DFT results

At the DFT (r2SCAN) level, rhombohedral La4NiOs7 (#166) shows an average volume per atom of 18.9 Å^3/atom.
At the DFT (r2SCAN) level, Ti5Pt5AlGe2Si2 (I-4m2) shows an average volume per atom of 17.3 Å^3/atom.